Simulation summary

| formula | space group | case | functional | remark | result | experimental value |
|---|---|---|---|---|---|---|
| wurtzite ZnO(10-10) slab | P63mc | 8.4 Å film | PBE+rVV10L | - | computed band gap 1.0 eV | bulk ZnO (hexagonal, P63mc): band gap = 3.3 eV |
| cubic perovskite CsMgF3 | - | In-for-Mg substitution (In_Mg), 25% In | revPBE+D3(BJ) | doubtful | computed widest gap near the Fermi level 3.313 eV | - |